{"compound": "bare Pt(111)", "system": "one impact of a neutral 14.3 eV Xe atom, incident at 45° from the normal, on a line that passes 0.89 Å from Pt at the top and 1.11 Å from Pt at the top, slab at 0 K, depths below the host's highest atom, negative above it", "method": "r2SCAN molecular dynamics", "remark": "one trajectory, not a mean", "kinetic energy (KE) of the bombarding particle after 87.8 fs [eV]": 4.95, "kinetic energy (KE) of the bombarding particle after 95.7 fs [eV]": 4.66, "kinetic energy (KE) of the bombarding particle after 140.4 fs [eV]": 6.41, "kinetic energy (KE) of the bombarding particle after 182.4 fs [eV]": 6.55, "kinetic energy (KE) of the bombarding particle after 203.4 fs [eV]": 6.52, "kinetic energy (KE) of the bombarding particle after 245.5 fs [eV]": 6.46}
{"compound": "graphite (0001)", "system": "one impact of a neutral 5 eV Ar atom, 60° off-normal incidence, aimed along a line 1.74 Å from one top-layer C atom and 1.03 Å from another, substrate temperature 0 K, depths relative to the highest substrate atom, negative above it", "method": "r2SCAN molecular dynamics", "remark": "the total energy wasn't well conserved; one trajectory, not a mean", "kinetic energy (KE) of the bombarding particle after 88.4 fs [eV]": 3.57, "kinetic energy (KE) of the bombarding particle after 119.6 fs [eV]": 3.76, "kinetic energy (KE) of the bombarding particle after 135.2 fs [eV]": 3.80, "kinetic energy (KE) of the bombarding particle after 150.7 fs [eV]": 3.81, "kinetic energy (KE) of the bombarding particle after 181.9 fs [eV]": 3.82}